First-principles data

Formula & Space group & System & Functional & Remark & Result & observed \\
\hline
Si5GeSn4 & I-4m2 & at 4 GPa & r²SCAN & - & lowest optical phonon at the zone centre (negative if imaginary) 57.33 cm⁻¹ & - \\
Sc2RhSn & P4/mmm & - & LDA & doubtful: it includes the strain energy of another functional's geometry & energy of formation -0.83 eV/atom & - \\
rhombohedral Br6 Na2 Pb1 Sr1 & R3 & - & PBEsol & - & mean electron mass 1.12 m_e & - \\
rhombohedral Mg3 Mn1 Se2 Te2 & R3m & - & PET-OMat-S+D3(BJ) (machine-learned potential) & not the ground state & shear modulus (Hill average) 11.15 GPa; Young's modulus (Hill average) 30.80 GPa; elastic constant C11 60.52 GPa; elastic constant C12 34.39 GPa; elastic constant C13 32.41 GPa; elastic constant C33 69.38 GPa & - \\
tetragonal S1 Te4 Zn5 & I-4 & - & PBEsol & - & lowest optical phonon at the zone centre (negative if imaginary) 64.13 cm⁻¹ & - \\
trigonal Mo1 Se4 Ta2 Te2 & P3m1 & - & LDA & - & theoretical band gap 0.00 eV & - \\
cubic Li1 Os1 Si1 V1 & F-43m & - & PBEsol & - & energy of formation -0.49 eV/atom & - \\
tetragonal P2 Sn1 Zn1 & P-4m2 & ε_biax = +2% in the (001) plane & PBEsol on HSE06 bands+SOC & doubtful & electron mobility at 300 K (mean over directions) 1283 cm²/(V s); electron mobility at 300 K (in the strained plane, on average) 1324 cm²/(V s); electron mobility at 300 K (normal to the strained plane) 1202 cm²/(V s); hole mobility at 300 K (mean over directions) 205.0 cm²/(V s); hole mobility at 300 K (in the strained plane, on average) 184.4 cm²/(V s); hole mobility at 300 K (normal to the strained plane) 246.1 cm²/(V s) & P2 Sn1 Zn1 (phase not stated): hole mobility = 55 cm²/(V s) (5e+16 carriers per cm³, p-type) \\